Compound & Space group & Case & Method & Remark & Result \\
\hline
Zr$_4$TiNbN$_6$ & Amm2 & - & DFT (r2SCAN) & - & E$_f$ -1.79 eV/atom \\
NbTiIr$_6$ & P$\bar{6}$m2 & - & LAK & - & theoretical bandgap 0.00 eV \\
BaCdBiCl & P4/nmm & - & SevenNet-l3i5 (machine-learned potential) & without LO-TO splitting & highest Γ-point phonon frequency 184 cm^-1 \\
Ti$_3$InO & Cmcm & - & MACE-MPA-0 (machine-learned potential) & - & E$_f$ -1.18 eV/atom \\
Ru$_3$Pt$_2$NiAl$_2$ & P4/mmm & +5.4% shear, axes [001] and [110] & hybrid DFT (HSE06) & - & DOS within ~0.2 eV of E$_F$ 0.565 states/eV per atom \\
MgHf$_3$C & Pm$\bar{3}$m & - & SCAN & - & atomic volume 18.1 Å3/atom \\
SbB2NAs2 & Imm2 & - & HSE06+D3(BJ) & - & DOS within ~0.2 eV of E$_F$ 0.162 states/eV per atom \\
KAlBiH & P3m1 & - & DFT (r2SCAN) & - & electron effective mass m* 0.08 m₀ \\